Within PBEsol, infinite-layer SrCuO2 is found to have a c33 of 174.7 GPa, a c44 of 54.61 GPa, a Poisson's ratio (Hill) of 0.257, a vL (polycrystal) of 6.104 km s⁻¹, a polycrystalline shear wave velocity of 3.490 km s⁻¹ and an elastic Debye temperature θD of 490.9 K.